First-principles data

Q: What does r2SCAN give for AgCN in P6mm?
A: The theoretical energy gap is 2.50 eV.

Task: estimate the SevenNet-0 (machine-learned potential) result for SnPbGe2 in Cc.
Answer: polycrystalline transverse sound velocity 1.256 km/s and Debye temperature derived from elastic moduli 133.2 K

Task: estimate the r2SCAN result for Pd6Cu2B in Fm-3m (remark: doubtful: two programs disagree under PBEsol).
Answer: refractive index n (λ = 193 nm) 1.449

Task: estimate the PBE0 result for InGa3PSb3 in Amm2.
Answer: theoretical smallest valence-to-conduction band gap at the same k-point 1.252 eV and 50th-percentile optical transition energy 4.594 eV

Q: What does PET-OMat-S (machine-learned potential) give for Cd2WVN4 in P-6m2?
A: The average volume per atom is 11.2 Å3/atom.

Task: estimate the PBEsol result for K2CP2 in C2/m.
Answer: formation energy from the elements -0.10 eV per atom

Task: estimate the HSEsol result for ZnWO4 in P2/c (+1% uniaxial strain along [001]).
Answer: theoretical smallest valence-to-conduction band gap at the same k-point 4.397 eV

Q: What does SOGGA11 give for SnSb2O6 in C2/c (-0.8% biaxial strain in the (001) plane)?
A: The average volume per atom is 13.2 Å3/atom.

Q: What does HSE06+D3 give for tetragonal CHN in I4mm (at 2 GPa)?
A: The wavenumber of the lowest-lying optical phonon at the Brillouin zone centre (negative if imaginary) is 250.3 cm⁻¹.

Task: estimate the r2SCAN result for Hf9Co11 in I4/m.
Answer: DOS near EF (about ±0.4 eV) 0.709 states/eV per atom

Task: estimate the r2SCAN result for Pt4NiCu3 in P4/mmm.
Answer: average volume per atom 13.4 Å3/atom

Q: What does LDA give for Cr3W2 in C2/m?
A: The theoretical energy gap is 0.00 eV.

Q: What does vdW-DF give for Co2HfSi2 in I4/mmm (+2% uniaxial strain along [110])?
A: The theoretical energy gap is 0.00 eV.

Q: What does BLYP give for V3Zn2 in I4/mmm?
A: The theoretical energy gap is 0.00 eV.

Task: estimate the SevenNet-0 (machine-learned potential) result for Fe2CoNiGe8 in Immm (-1.6% biaxial strain in the (010) plane).
Answer: average volume per atom 16.7 Å3/atom

Q: What does PBEsol give for ordered In0.5Al0.5Se in I-42d?
A: The wavenumber of the lowest-lying optical phonon at the Brillouin zone centre (negative if imaginary) is 38.66 cm⁻¹, the average high-frequency dielectric constant is 10.00 and the mean long-wavelength refractive index is 3.163.